First-principles data

Y3Ga4Al2 (C2/m) | r²SCAN | bulk modulus: 78 GPa
BaCa<sub>5</sub>Au<sub>6</sub> (P2/m) | r²SCAN | bulk modulus: 50 GPa
La<sub>4</sub>N<sub>3</sub> (R-3m) | r²SCAN+rVV10 | bulk modulus: 73 GPa
PdRh2Se4 (Fd-3m) | r²SCAN | bulk modulus: 108 GPa
NiPSe<sub>3</sub> (R-3) | r²SCAN+rVV10 | bulk modulus: 36 GPa
Na<sub>3</sub>ErCl<sub>6</sub> (P2<sub>1</sub>/c) | r²SCAN+rVV10 | bulk modulus: 26 GPa
LiMnO<sub>4</sub>·3H<sub>2</sub>O (P6<sub>3</sub>mc) | r²SCAN+rVV10 | bulk modulus: 28 GPa
Ba<sub>2</sub>NiPt (R3m) | r²SCAN+rVV10 | bulk modulus: 25 GPa
WNi<sub>4</sub>Pt<sub>3</sub> (C2/m) | r²SCAN | bulk modulus: 256 GPa
V<sub>2</sub>MoB<sub>2</sub> (P4/mbm) | r²SCAN | bulk modulus: 283 GPa
In<sub>2</sub>(BF<sub>4</sub>)F (Cm) | r²SCAN+rVV10 | bulk modulus: 29 GPa
BaSrSi<sub>4</sub>O<sub>4</sub>N<sub>4</sub> (P1) | r²SCAN | bulk modulus: 102 GPa
BiSc<sub>2</sub>O<sub>2</sub> (I4/mmm) | r²SCAN | bulk modulus: 86 GPa
Zr5Si2P2 (Cmce) | r²SCAN | bulk modulus: 144 GPa
Ti<sub>2</sub>VCu (P4/mmm) | r²SCAN | bulk modulus: 127 GPa
K<sub>2</sub>BaMnV<sub>2</sub>O<sub>8</sub> (P-3m1) | r²SCAN+U | bulk modulus: 73 GPa
TiCoZn (P4mm) | r²SCAN | bulk modulus: 132 GPa
Y<sub>2</sub>AsSe (R-3m) | r²SCAN | bulk modulus: 81 GPa
Sc8Ge3Te4Se (R-3m) | r²SCAN | bulk modulus: 74 GPa
SrCaMgAsP (Cmc21) | r²SCAN+rVV10 | bulk modulus: 49 GPa
Ta<sub>5</sub>Mo<sub>3</sub> (P4/mmm) | r²SCAN | bulk modulus: 227 GPa
CoCu (P3m1) | r²SCAN | bulk modulus: 186 GPa
Cu<sub>2</sub>HfSe<sub>3</sub> (P2<sub>1</sub>/m) | r²SCAN+rVV10 | bulk modulus: 33 GPa
Hf<sub>5</sub>NbRh<sub>4</sub> (P4/mmm) | r²SCAN | bulk modulus: 175 GPa